trigonal HfZrCN (space group P3m1); DFT-PBEsol; elastic Debye temperature: 563.0 K